DFT results

crystal; case; functional; remark; result
gaseous InH3(py)⁺; doublet, in loosely held pieces, cation of: trihydrido(pyridine)indium; ωB97X-D3(BJ); -; "shortest In–H distance 1.743 Å; distance between In and N 4.366 Å"
gaseous InH2(OMe); name: dihydrido(methoxo)indium; ωB97X-D3(BJ); -; "shortest center-to-ligand In-H distance 1.699 Å; max. central atom-ligand distance d(In-H) 1.709 Å; distance between In and O 1.983 Å; hydrogen–indium–hydrogen angle 135 °; θ(H–In–O) 113 °"
gaseous InH(OH2)⁻; doublet, in loosely held pieces, anion of: aquahydridoindium; ωB97X-D3(BJ); -; "shortest In–H distance 1.910 Å; distance between In and O 3.721 Å"
gaseous InH3(NHMe2)⁻; doublet, in loosely held pieces, anion of: (dimethylamine)trihydridoindium; ωB97X-D3(BJ); the ion is at best metastable; "shortest In–H distance 1.781 Å; distance between In and N 3.934 Å"
gaseous InH2(OiPr)⁻; doublet, anion of: dihydrido(isopropoxo)indium; ωB97X-D3(BJ); -; "shortest center-to-ligand In-H distance 1.784 Å; max. central atom-ligand distance d(In-H) 1.795 Å; distance between In and O 2.102 Å; hydrogen–indium–hydrogen angle 115 °; smallest H–In–O bond angle 102 °; maximum bond angle θ(H-In-O) 104 °"
gaseous InH2(OH)⁻; doublet, anion of: dihydrido(hydroxo)indium; ωB97X-D3(BJ); -; "shortest center-to-ligand In-H distance 1.784 Å; max. central atom-ligand distance d(In-H) 1.800 Å; distance between In and O 2.096 Å; hydrogen–indium–hydrogen angle 114 °; smallest H–In–O bond angle 105 °; maximum bond angle θ(H-In-O) 106 °"